DFT results

cubic Li (space group #225), (110) facet, film 10.7 angstroms in thickness by PBEsol => mean NN distance 3.027 Å, slab thickness d between the centres of the outermost atoms 9.166 Å, shortest nearest-neighbor distance 3.020 Å